With r²SCAN on r²SCAN+rVV10 geometries, we obtain for a Si atom (in C4H13N2Si; bonded to H and 2 N, and to O of the surface) of reacted SiH(NMe2)3 (split into C4H13N2Si (on Hf and O) and C2H6N (on Hf)) on pristine (001) facet of m-HfO₂ (coverage = 0.95/nm2) (remark: the surface is metastable, as it has a lower form; other products may be lower) an atoms-in-molecules (AIM) charge on Si in the ground state of 3.00 e, a Bader charge on Si in the core-hole state, including the charge of the hole of 2.79 e and a gain in QTAIM electron population of the adsorbate due to the core hole (exaggerates the charge transfer) of 0.30.

With HSE06 on r²SCAN geometries, we obtain for an O atom (bonded to 1 In, 1 Ga and 1 Zn at 1.82 to 2.13 Å) in amorphous InGaZnO_x (In/Ga/Zn molar ratio 3/1/1) (quenched sample no. 8, free of defects) (remark: such values missed their lab check; a learned potential made the glass) a nuclear quadrupole coupling constant C_Q of ¹⁷O of 4.61 MHz.

With DD-PBE0 on HSE06 geometries, we obtain for substitutional Ga on the In site next to substitutional Zn on the In site in bixbyite indium sesquioxide (charge 0, spin 1/2, on the In site with 6 O at a mean 2.18 Å and the In site with 6 O at a mean 2.19 Å, about C1 symmetry, nucleus: In with 6 O at 2.13 to 2.21 Å, 2.21 Å from the atom with the most spin) (remark: a lower, rearranged state exists) a ¹¹⁵In nuclear quadrupole coupling constant of -140 MHz and an integrated spin magnetization in the atom's Voronoi volume of -0.008 electrons.

Calculations on one He atom on free-standing monolayer h-BN with a triangular 16-atom hole (ten B and six N) whose 12 rim atoms are replaced by O (weakly bound in the physisorption well above the upper face, relaxed defect asymmetric between its faces) with HSE06-D3(BJ) on r²SCAN+rVV10 geometries yield a calculated E_gap(Γ) for a sheet supercell of 112 atoms of 6.05 eV.

With B3LYP-D4/C-PCM, we obtain for the first transition state in the aqueous cleavage of the Si-Br bond of Si(SiH3)3-Br (a cluster model of silicon after a halogen's etch) by acid hydrolysis with H3O⁺ (6 further explicit waters, etchant at 1 mol/L, associative path; at this point: Si-O forms and 2 H transfers) a distance between the central Si and the leaving Br of 2.335 Å, an imag. freq. (abs. value) of 454 cm⁻¹, a bond-forming Si–O distance of 2.958 Å and an angle between the forming bond and the leaving-group bond of 177 °.

With r²SCAN, we obtain for diffusion of Pd within the plane of the Σ3 (111)/[11̄0] symmetric tilt GB of FCC Cu (remark: this method missed its lab check) an E_seg relative to the most stable bulk Cu site (negative = bound) of 0.01 eV.

Calculations on a single Cu adatom on Al(111) under 1.5% of biaxial compression with GGA-PBEsol (remark: the same calculation in r2SCAN+rVV10 missed its lab check on metal adatoms) yield an adatom adsorption energy E_ads (gas-phase atom as zero, negative if bound) of -3.131 eV.

With r²SCAN+rVV10 with HSE06 band edges, we obtain for interstitial Zn in Ge4Se3S in P-1 (an ordered alloy) (remark: a lower state may be missing; unreliable, as a larger cell changes the relaxation energy greatly) a Franck-Condon shift dFC for capture of a hole by a center of charge +1 of 0.25 eV.

With r²SCAN+rVV10, we obtain for the reaction Ge-Ge + H2O → Ge-OH + H-Ge of one molecule with one Ge-Ge bond in amorphous GeSe network (at one 2.65 Å bond picked for a low transition state, with the attacked Ge bonded to 2 Se and 2 Ge, and the leaving Ge to 2 Se and 2 Ge at angles of 99°, 108° and 140° to the bond, with the molecule beside it, before it reacts) (remark: a learned potential made the glass) an internuclear distance r(Ge–Ge), attacked atom to leaving atom of 2.72 Å, a Ge–O_mol distance at the attacked Ge of 3.64 Å, an interatomic distance between the reacting molecule's O and the migrating H of 0.98 Å and a distance between the leaving Ge and the transferred H of 2.35 Å.

Calculations on the reaction ZrI2* + F* + HI(g) → ZrI3* + HF(g) at a top Zr atom (originally bonded to 6 F; already out on the surface, 6.4 Å from its lattice site) on m-ZrO₂(1̄11) fluorinated to 18.0 F per nm² (for a reconstructed variant of the surface, lateral cell area 1.33 nm²) with r²SCAN+rVV10 (remark: not checked against measurements; a state may be metastable; the surface has many rebuilt forms, and lower ones may exist; the surface is metastable, as it has a lower form) yield a ligand uptake energy (negative = exothermic) of 0.36 eV.

Calculations on Al on La's site next to N on O's site in hexagonal La2O3 in P-3m1 (charge +2, spin 1/2, on the O site with 4 La at a mean 2.39 Å, about C1 symmetry, nucleus: La with 7 O at 2.33 to 2.82 Å and 1 N at 2.88 Å, 2.88 Å from the atom with the most spin) with PBEsol on HSE06 geometries yield an integrated spin magnetization in the atom's Voronoi volume of 0.012 electrons.

With rev-vdW-DF2, we obtain for the dissociation of adsorbed HI into adsorbed H and I on Ru(0001) with 5.9 preadsorbed C₂H₅ per nm² (supercell area of 1.02 nm²) (remark: the barrier may be too low, as DFT didn't follow the whole path) a TS I···H distance (bond cleavage) of 1.81 Å, an imaginary frequency of the transition state (magnitude, rigid slab) of 54 cm⁻¹, a net Bader charge of the adsorbate at the transition state of -0.20 e and an E_ZPE(TS) − E_ZPE(IS) of -0.05 eV.